DFT results

We ran r2SCAN+rVV10 on trigonal Co2B2O3Se3 (space group P-3c1, trigonal) and found that its density is 4.51 g/cc, its energy relative to competing phases is 326 meV/atom, its atomization energy per atom is 5.06 eV atom⁻¹ and its density of states at the Fermi energy is 0.41 per eV per atom.

We ran r2SCAN+rVV10 on triclinic Au4S (space group P-1, triclinic) and found that its density is 14.21 g/cc, its energy relative to competing phases is 37 meV/atom, its atomization energy per atom is 3.66 eV atom⁻¹ and its density of states at the Fermi energy is 0.19 per eV per atom.

When monoclinic RuPd3P5 (space group C2/c, monoclinic) is calculated with r2SCAN+rVV10, the heat of formation is -0.40 eV atom⁻¹.

We ran r2SCAN+rVV10 on orthorhombic Sr2AgGe (space group Amm2, orthorhombic) (remark: the magnetic order is undecided) and found that its largest local moment is 0.02 Bohr magnetons, its μ_0M is 0.02 T and its Fermi-level spin polarization magnitude is 3 %.

We ran HSE on rhombohedral NaInS2 (space group R-3m, rhombohedral) and found that its computed lowest direct bandgap is 3.05 eV, its computed SOC-corrected band gap is 2.83 eV, its density is 4.00 g/cc and its energy relative to competing phases is -58 meV/atom. Experimentally, it has a band gap of 2.3 eV.

When tetragonal K4MoO4 (space group P-42_1c, tetragonal) is calculated with r²SCAN, the density is 3.23 g/cc, the energy relative to competing phases is 64 meV/atom and the atomization energy per atom is 4.01 eV atom⁻¹.

When K2GeSi (space group P23) is calculated with r²SCAN, the heat of formation is -0.21 eV atom⁻¹.

We ran r2SCAN+U on orthorhombic CuAuCrO5 (space group Cmmm, orthorhombic) (remark: the magnetic order is undecided) and found that its largest local moment is 2.05 Bohr magnetons, its μ_0M is 0.29 T, its Fermi-level spin polarization magnitude is 54 % and its lowest energy among non-FM spin configurations, referenced to FM is 7 meV per magnetic atom.

We ran GGA-PBEsol on the (105) surface of Fe4CoB3 (space group I4/mcm) and found that its surface energy is 3.27 J/m^2.

We ran G0W0@HSE06 with spin-orbit coupling on hexagonal Bi2Ge2Te5 (space group P-3m1) and found that its signed inversion gap at the G0W0 level (negative when bands are inverted) is 0.26 eV and its G0W0 class margin is 0.26 eV.

When monoclinic NbO2 (space group P2_1/c, monoclinic) is calculated with r²SCAN, the net magnetization is 0.00 μB/atom.

We ran r2SCAN+rVV10 on rhombohedral CoBTe3 (space group R-3, rhombohedral) and found that its computed bandgap is 0.00 eV.

We ran r²SCAN on orthorhombic Li2TaO3 (space group Ama2, orthorhombic) and found that its heat of formation is -2.66 eV atom⁻¹.

When cubic Nb3Ni (space group Pm-3n, cubic) is calculated with isotropic Eliashberg theory in r2SCAN, the isotropic Eliashberg T_c (r2SCAN) is 9.5 K.

When monoclinic Mn4N3 (space group C2/m, monoclinic) is calculated with r²SCAN, the heat of formation is -0.58 eV atom⁻¹.

When orthorhombic ZnAlSbSe (space group Pca2_1, orthorhombic) is calculated with r2SCAN+rVV10, the compression modulus is 59 GPa.

We ran r²SCAN on triclinic GeNbO4 (space group P1, triclinic) and found that its computed bandgap is 1.05 eV.

When rhombohedral SrMn(CO3)2 (space group R-3, rhombohedral) is calculated with r2SCAN+U, the V/N is 12.1 A^3/atom.

When tetragonal CrRu4Ga3 (space group I4/mmm, tetragonal) is calculated with GGA-PBEsol (remark: the magnetic order is undecided), the largest local moment is 1.22 Bohr magnetons, the μ_0M is 0.10 T, the Fermi-level spin polarization magnitude is 36 % and the lowest energy among non-FM spin configurations, referenced to FM is 4 meV per magnetic atom.

We ran r2SCAN+rVV10 on InSnSb (space group P3m1) and found that its computed bandgap is 0.00 eV.

We ran r²SCAN on orthorhombic Ca2OSe (space group Cmcm, orthorhombic) and found that its computed lowest direct bandgap is 2.34 eV.

We ran r²SCAN on monoclinic LiLa3TiO7 (space group P2_1, monoclinic) and found that its V/N is 13.0 A^3/atom.

We ran r²SCAN on tetragonal Ba2Ti5O9 (space group P4/mmm, tetragonal) and found that its V/N is 12.3 A^3/atom.

When rhombohedral Cu2Ga2TaSe5 (space group R-3m, rhombohedral) is calculated with r2SCAN+rVV10, the net magnetization is 0.00 μB/atom.

When cubic LiCuZnMn3O8 (space group P2_13, cubic) is calculated with r2SCAN+U, the heat of formation is -1.82 eV atom⁻¹.

We ran r2SCANh on rhombohedral Cs6MgTl6Sn6 (space group R-3, rhombohedral) and found that its V/N is 41.6 A^3/atom.

We ran r2SCAN+rVV10 on CdOI2 (space group P3) and found that its heat of formation is -0.59 eV atom⁻¹.

When orthorhombic MnRhSi (space group Pnma, orthorhombic) is calculated with r²SCAN, the density is 7.40 g/cc, the energy relative to competing phases is -86 meV/atom, the atomization energy per atom is 5.17 eV atom⁻¹ and the density of states at the Fermi energy is 0.27 per eV per atom.

When triclinic Co2BPSe6 (space group P-1, triclinic) is calculated with r2SCAN+rVV10, the density is 5.56 g/cc, the energy relative to competing phases is -17 meV/atom and the atomization energy per atom is 3.94 eV atom⁻¹.

We ran r²SCAN on tetragonal Co3Ga4 (space group P4/mmm, tetragonal) and found that its altermagnetic (AM) stabilisation energy ΔE = min(E_non-AM) − min(E_AM) is -27.8 meV per magnetic atom.

We ran r2SCAN+U+rVV10 on monoclinic Fe3TeI4 (space group Pc, monoclinic) and found that its largest local moment is 3.64 Bohr magnetons, its μ_0M is 0.00 T, its Fermi-level spin polarization magnitude is 0.00 % and its lowest energy among non-FM spin configurations, referenced to FM is -20 meV per magnetic atom.

When Mn2NF (space group Cmcm) is calculated with r²SCAN, the heat of formation is -1.38 eV atom⁻¹.